DFT results

Task: estimate the RPA on RPBE's orbitals, for r2SCAN's lowest face result for MgB (space group #63).
Answer: surface energy by the RPA 0.97 J/m²

Q: What does RPA on RPBE's orbitals, for r2SCAN's lowest face give for La2SbO (space group P4/nmm)?
A: The surface energy by the RPA is 0.75 J/m².

Q: What does RPA on RPBE's orbitals, for r2SCAN's lowest face give for B1 GaN?
A: The surface energy by the RPA is 1.22 J/m².

Task: estimate the RPA on RPBE's orbitals, for r2SCAN's lowest face result for ordered Mg$_{0.5}$Cd$_{0.5}$O (space group #166).
Answer: surface energy by the RPA 0.86 J/m²

Q: What does RPA on RPBE's orbitals, for PBEsol's lowest face give for HfGeTe (space group #129)?
A: The surface energy by the RPA is 0.32 J/m².

Q: What does RPA on RPBE's orbitals, for r2SCAN+rVV10's lowest face give for ordered Mg$_{0.5}$Zn$_{0.5}$TiO$_3$ (space group #146)?
A: The surface energy by the RPA is 0.99 J/m².

Task: estimate the RPA on RPBE's orbitals, for r2SCAN+rVV10's lowest face result for hexagonal NbB$_2$.
Answer: surface energy by the RPA 2.15 J/m²

Task: estimate the RPA on RPBE's orbitals, for r2SCAN's lowest face result for Pt2Si (space group I4/mmm).
Answer: surface energy by the RPA 1.65 J/m²